NaPrTe2 in Fd-3m, cubic
functional: r²SCAN+rVV10
electron effective mass m_n* (density of states): 0.65 m_e
conduction-band effective DOS at room temperature: 1.3e+19 cm⁻³
gap to the next-higher conduction band: 0.00 eV
m_h: 0.79 m_e
m_h* (DOS): 1.8 m_e
N_v at room temperature: 6.1e+19 cm⁻³

NbRh5Zn2 in I4/mmm, tetragonal
functional: DFT (r2SCAN)
hyperbolic bandwidth: 0.00 eV
⟨ε_2^inter⟩ (800–2500 nm): 55

ZrNi5B2 in Immm, orthorhombic
functional: DFT (r2SCAN)
remark: metallic, and in good metals electrons carry most of the heat
Pugh's ductility index (B/G): 2.07
longitudinal sound velocity: 6.96 km s⁻¹
speed of sound (transverse waves): 3.77 km s⁻¹
average sound velocity: 4.21 km s⁻¹
Debye characteristic temperature: 574 K
minimum phonon thermal conductivity: 1.7 W m-1 K-1

C14H18N2O5 in P-1, triclinic
functional: r²SCAN+rVV10
avg. Bader charge (C): 0.38 e
avg. Bader charge (H): 0.20 e
avg. Bader charge (O): -1.24 e
avg. Bader charge (N): -1.33 e

C7H4O2SZn in C2/c, monoclinic
functional: r²SCAN+rVV10
m_h* (DOS): 5.4 m_e
N_v at room temperature: 3.2e+20 cm⁻³
VB1–VB2 splitting: 0.00 eV

Cs3SbSe3 in P213, cubic
functional: r²SCAN+rVV10
principal component of the electric field gradient at the antimony site: -23.6 ×10²¹ V/m²
antimony electric field gradient (EFG) asymmetry parameter: 0.00
absolute value of the nuclear quadrupole coupling constant of antimony: 310 MHz
maximum antimony nuclear quadrupole resonance (NQR) frequency: 93.1 MHz
principal component of the electric field gradient at the selenium site: 34.6 ×10²¹ V/m²
selenium electric field gradient (EFG) asymmetry parameter: 0.10

Sc2Rh5CuSi2 in P4/mbm, tetragonal
functional: DFT (r2SCAN)
ratio of absorption cross-section to particle volume for a small sphere suspended in water at wavelengths of 400 to 700 nm: 16 μm²/μm³
ratio of absorption cross-section to particle volume for a small sphere suspended in water at wavelengths of 700 to 1350 nm: 4.0 μm²/μm³

SrZnIn3 in I4mm
functional: DFT (r2SCAN)
avg. Bader charge (Sr): 1.39 e
avg. Bader charge (Zn): -0.38 e
avg. Bader charge (In): -0.34 e

CuGa3As2Se2 in P-4m2
functional: DFT (r2SCAN)
3d-projected electron count per Cu site in the occupied bands: 9.8
mean energy of the filled copper 3d states measured from the valence band edge: -1.81 eV
4s-projected electron count per Ga site in the occupied bands: 1.1
mean energy of the filled gallium 4s states measured from the valence band edge: -7.60 eV
4p-projected electron count per Ga site in the occupied bands: 1.8
4s-projected electron count per As site in the occupied bands: 1.4

Y3CSe2 in Immm, orthorhombic
functional: DFT (r2SCAN)
ratio of absorption cross-section to particle volume for a small sphere suspended in water at wavelengths of 400 to 700 nm: 11 μm²/μm³
ratio of absorption cross-section to particle volume for a small sphere suspended in water at wavelengths of 700 to 1350 nm: 16 μm²/μm³

Ba2Ag5Sn3 in Ibam, orthorhombic
functional: DFT (r2SCAN)
D(E_F): 0.43 per eV per atom

ordered Sr0.5Ca1.5Pd in C2/m, monoclinic
functional: r²SCAN+rVV10
heat of formation: -0.5 eV/atom